First-principles data

the reaction Ru(dmbd)(CO)3* → Ru(CH3C(CH)C(CH2)CH3)(CO)3* + H* on Ru(10-15) precovered with 11.8 H per nm², 1.69 nm² cell, dmbd: 2,3-dimethylbutadiene by harmonic transition-state theory on r²SCAN+rVV10//rev-vdW-DF2 (remark: the same calculation in rev-vdW-DF2 missed its lab check on clean surfaces' barriers; an adsorbed state may be short-lived; it may split as it lands; may be too fast, as any rise to the separated fragments isn't counted) → 200 °C forward rate constant, log10(k/s⁻¹) 4.3, 300 °C forward rate constant, log10(k/s⁻¹) 5.6, 400 °C forward rate constant, log10(k/s⁻¹) 6.6
formation of CH3C(CH2)(CH3)NH2* and H* from (CH3)3CNH2* on the Ir(111) slab with EtCp preadsorbed at a surface density of 1.9 nm⁻², cell cross-section 1.61 nm^2 by harmonic transition-state theory on RPBE//rev-vdW-DF2 (remark: may be too fast, as any rise to the separated fragments isn't counted) → 200 °C forward rate constant, log10(k/s⁻¹) 0.0, 300 °C forward rate constant, log10(k/s⁻¹) 2.1, 400 °C forward rate constant, log10(k/s⁻¹) 3.7